Computed values

According to r2SCAN meta-GGA, TiNb2Si2 [P4/mbm] has a quadrupole coupling size (Nb) of 12.2 MHz, a highest NQR line (Nb) of 2.01 MHz, a field gradient Vzz (Si) of 1.25 ×10²¹ V/m² and a field gradient's asymmetry (Si) of 0.44.

At the r2SCAN meta-GGA level, Ba2Pd5Ge4 [Cmce] shows a quadrupole coupling size (Ge) of 38.5 MHz and a highest NQR line (Ge) of 6.39 MHz.

According to r2SCAN meta-GGA, GdTcRhSi2 [I-4m2] has a quadrupole coupling size (Tc) of 20.7 MHz, a highest NQR line (Tc) of 3.46 MHz, a field gradient Vzz (Rh) of 6.82 ×10²¹ V/m², a field gradient's asymmetry (Rh) of 0.00, a field gradient Vzz (Si) of -2.62 ×10²¹ V/m² and a field gradient's asymmetry (Si) of 0.81.

According to r2SCAN meta-GGA, BiInF4 [I41/amd] has a quadrupole coupling size (In) of 30.2 MHz, a highest NQR line (In) of 5.04 MHz, a field gradient Vzz (F) of 5.79 ×10²¹ V/m² and a field gradient's asymmetry (F) of 0.32.

At the r²SCAN+rVV10 level, ScSI [Pmmn] shows a quadrupole coupling size (S) of 1.17 MHz, a highest NQR line (S) of 0.675 MHz, a field gradient Vzz (I) of -15.1 ×10²¹ V/m², a field gradient's asymmetry (I) of 0.10, a quadrupole coupling size (I) of 251 MHz and a highest NQR line (I) of 75.1 MHz.

According to r2SCAN meta-GGA, Mg2Ni3Ga2 [R-3m] has a quadrupole coupling size (Ga) of 33.2 MHz and a highest NQR line (Ga) of 16.6 MHz.

According to r2SCAN meta-GGA, Cu2AuAl [P4/mmm] has a quadrupole coupling size (Al) of 0.522 MHz and a highest NQR line (Al) of 0.157 MHz.

According to r2SCAN meta-GGA, BaIr2Zn2B [P4/mmm] has a quadrupole coupling size (Zn) of 14.9 MHz, a highest NQR line (Zn) of 4.48 MHz, a field gradient Vzz (B) of 2.20 ×10²¹ V/m², a field gradient's asymmetry (B) of 0.00, a quadrupole coupling size (B) of 2.16 MHz and a highest NQR line (B) of 1.08 MHz.